Simulation summary

Formula, Method, Result
Ni substituted for one Ta atom 3.3 Å beneath the N-terminated (10-11) surface of ε-TaN, rev-vdW-DF2, vertical offset of Ni above the highest atoms of the clean substrate -3.11 Å; distance of Ni from the ideal lattice position 0.28 Å; closest nickel–nitrogen contact distance 1.98 Å; closest nickel–tantalum contact distance 2.63 Å; atoms-in-molecules (AIM) charge of nickel 0.30 e; max. host atom displacement 0.11 Å
single Ni-for-Al substitution in the terminating Al plane of NiAl(100), rev-vdW-DF2, vertical offset of Ni above the highest atoms of the clean substrate -0.10 Å; distance of Ni from the ideal lattice position 0.10 Å; Ni–Ni separation to the closest nickel atom 2.51 Å; closest nickel–aluminum contact distance 2.66 Å; atoms-in-molecules (AIM) charge of nickel -0.50 e; max. host atom displacement 0.22 Å